Computed values

| formula | system | functional | smallest bond length between N of the adsorbate and Ru of the surface [angstrom] |
|---|---|---|---|
| atomic N adsorbed on Ru(0001) precovered with 1.3 PhEt per nm² | 1.59 nm² cell, PhEt: ethylbenzene | rev-vdW-DF2 | 1.92 |